DFT (r2SCAN) predicts that Ti₉O₂N₄ (space group P3̄c1, no. 165) has a states at the Fermi level of 0.42 per eV per atom.